DFT results

Compound & Symmetry & experiment & Method & Remark & Formation energy per atom [eV per atom] \\
\hline
CoPdNi$_2$Si$_2$Ge$_2$ & Pm & - & LDA & doubtful: it includes the strain energy of another functional's geometry & -0.49 \\
lithium metahafnate & C2/m & Li2HfO3 (monoclinic, C2/c): formation enthalpy = -1774 kJ/mol (298 K) & PBEsol & - & -2.88 \\